Calculations on the vacancy V_W in free-standing ML 2H-WSe2 (4% tensile biaxial strain) with dielectric-dependent range-separated hybrid r2SCAN yield an equilibrium charge state at midgap of 0.00 e, a maximum stable charge state of 1 e and a most negative stable charge state of -1 e.
With dielectric-dependent range-separated hybrid r2SCAN, we obtain for a single O adatom on 4% biaxially tensile-strained freestanding monolayer 2H-MoS2 an equilibrium charge state at midgap of 0.00 e and an only thermodynamically stable charge state of 0.00 e.
Calculations on an adatom of P on free-standing monolayer 2H-WS2 with r2SCAN+rVV10 yield an equilibrium charge state at midgap of 0.00 e.